Calculated properties

* Pd5Au (Cmmm): WC density of states within about 0.2 eV of the Fermi level 1.815 states/eV per atom
* Y2ZrP3 (I4/mmm), (100) face, 9.7 Å film: HSEsol+SOC density of states within about 0.2 eV of the Fermi level 0.207 states/eV per atom
* Ta3Te2 (I4/mmm), nanosheet, 1 layer: rev-vdW-DF2 density of states within about 0.2 eV of the Fermi level 0.453 states/eV per atom
* Sr8MgIn2 (Immm), (010) face, 9.6 Å film: r²SCAN+D3(BJ) density of states within about 0.2 eV of the Fermi level 0.773 states/eV per atom
* MgYRh4Sb2 (R-3m), (11-20) face, 4.4 Å film: DFT-HSE06 density of states within about 0.2 eV of the Fermi level 0.210 states/eV per atom
* Sr2PdGa10 (I4/mmm), (101) face, 8.6 Å film: vdW-DF2 density of states within about 0.2 eV of the Fermi level 0.449 states/eV per atom
* BaAg2Al, (11-20) film, about 11 Å thick (on the ordered crystal's own axes), with Cu for the outermost Ag: DFT-r2SCAN density of states within about 0.2 eV of the Fermi level 0.696 states/eV per atom
* Pd4As (P-421c), (001) surface, 8.5 Å film: DFT-PBEsol density of states within about 0.2 eV of the Fermi level 0.687 states/eV per atom
* Ag2Al (P2_1/m), (010) face, 7.5 Å film: DFT (LDA) density of states within about 0.2 eV of the Fermi level 0.280 states/eV per atom
* Ni3Sn (P6_3/mmc), (0001) face, 6.3 Å film: DFT-r2SCAN density of states within about 0.2 eV of the Fermi level 1.208 states/eV per atom
* Pd8CuIn2 (C2/m), (100) face, 20.0 Å film: N12 density of states within about 0.2 eV of the Fermi level 0.526 states/eV per atom
* Au2In2Bi (Cmc2_1), (100) face, 8.6 Å film: HISS density of states within about 0.2 eV of the Fermi level 0.266 states/eV per atom
* UCuGa (P63/mmc), (11-20) surface, 4.6 Å film: DFT-PBEsol density of states within about 0.2 eV of the Fermi level 1.805 states/eV per atom, spin polarisation near the Fermi level 44.91 %, largest spin moment on one atom 2.175 μB
* FePt2Ni, (100)-cut slab, about 9 Å thick: DFT-HSE06 density of states within about 0.2 eV of the Fermi level 0.300 states/eV per atom, spin polarisation near the Fermi level -18.06 %, largest spin moment on one atom 3.661 μB
* RhGe4 (P3121), (10-10) surface, 8.9 Å film: WC density of states within about 0.2 eV of the Fermi level 0.335 states/eV per atom
* Pt3Cu2 (P4/m), (110) face, 8.6 Å film: DFT-PBEsol density of states within about 0.2 eV of the Fermi level 1.021 states/eV per atom
* La5In3 (I4/mcm), (101) surface, 11.0 Å film: DFT-PBEsol density of states within about 0.2 eV of the Fermi level 1.216 states/eV per atom
* Y2Pd2Au (P4/mbm), (100) face, 11.1 Å film: DFT-PBEsol (remark: doubtful) density of states within about 0.2 eV of the Fermi level 0.598 states/eV per atom
* Mg3Ir2PdIn3, (10-10) film, about 13 Å thick (on the ordered crystal's own axes): DFT-HSE06 density of states within about 0.2 eV of the Fermi level 0.330 states/eV per atom
* VMoSi (P-62m), (10-10) face, 11.5 Å film: DFT (LDA) density of states within about 0.2 eV of the Fermi level 0.766 states/eV per atom
* TiIrAu, (100)-cut slab, about 13 Å thick (on the ordered crystal's own axes): DFT-r2SCAN density of states within about 0.2 eV of the Fermi level 0.755 states/eV per atom
* Ta7Rh6 (R-3m), (10-11) surface, 13.3 Å film: r²SCAN+D3(BJ)-ATM+SOC density of states within about 0.2 eV of the Fermi level 0.970 states/eV per atom
* LiRaAgAs2 (I-4m2), (100) face, 6.9 Å film: MVS density of states within about 0.2 eV of the Fermi level 0.204 states/eV per atom
* Zr3Mn3Ge2Si, (10-10)-cut slab, about 11 Å thick (on the ordered crystal's own axes), with Sn for the outermost Ge: DFT-PBEsol density of states within about 0.2 eV of the Fermi level 0.898 states/eV per atom, spin polarisation near the Fermi level -28.13 %, largest spin moment on one atom 2.462 μB
* Ti2TaMn3 (P4/mmm), (101) surface, 11.3 Å film: TASK (remark: doubtful) density of states within about 0.2 eV of the Fermi level 0.931 states/eV per atom
* LaBi3 (I4/mmm), (100) face, 9.4 Å film: DFT-PBEsol density of states within about 0.2 eV of the Fermi level 0.666 states/eV per atom
* VNi2Ga (I4/mmm): HSEsol density of states within about 0.2 eV of the Fermi level 0.444 states/eV per atom, mean Fermi velocity 4.033 10⁵ m/s
* MgHf4Zn5 (P4/mmm), (110) face, 9.1 Å film: optPBE-vdW density of states within about 0.2 eV of the Fermi level 0.813 states/eV per atom
* CrIr2Rh (I-4m2), (100) surface, 5.6 Å film: DFT-PBEsol density of states within about 0.2 eV of the Fermi level 1.283 states/eV per atom, spin polarisation near the Fermi level 15.45 %, largest spin moment on one atom 2.787 μB
* TiNbMoCo (Imm2): AM05 density of states within about 0.2 eV of the Fermi level 1.164 states/eV per atom, mean Fermi velocity 2.769 10⁵ m/s
* ZrVGe (I4/mmm): DFT-r2SCAN density of states within about 0.2 eV of the Fermi level 0.495 states/eV per atom
* Pt2Pd2Ni5 (C2/m), (100) surface, 10.4 Å film: HISS density of states within about 0.2 eV of the Fermi level 0.244 states/eV per atom, spin polarisation near the Fermi level -3.09 %, largest spin moment on one atom 1.388 μB